Ti_Sc in C15 ScNi2 (1-in-8 replacement) was studied in r²SCAN, where its substitution energy equals 0.6 eV.